Calculated properties

| Formula | Space group | System | Method | Remark | Result |
|---|---|---|---|---|---|
| Ti2V2Ru(001) slab | I4/mmm, no. 139 | V termination above V | r2SCAN meta-GGA | - | vacuum work function 3.79 eV |
| 2H-WSe2 | P63/mmc | P on Se's site next to a vacancy of W | HSE06 hybrid DFT | P_Se–v_W(0) can rearrange into a lower defect; P_Se–v_W can rearrange into a lower defect | binding energy for neutral defects (> 0 is attractive) 0.84 eV |
| Cr2SiO4 (chromous orthosilicate) | Fddd, no. 70 | (001) surface plane, 2 O termination above Cr2Si | r2SCAN+U | - | Δz of surface O (positive away from the slab center) -0.10 Å |
| Mg2MoB6(10-10) slab | P6/mmm, no. 191 | MgB2 termination above MoB2 | r2SCAN meta-GGA | - | γ_surf 2.55 J m⁻² |